Simulation summary

When rhombohedral Rb<sub>3</sub>BO<sub>3</sub> in No. 167 is calculated with PBE, the E<sub>f</sub> is -1.81 eV per atom.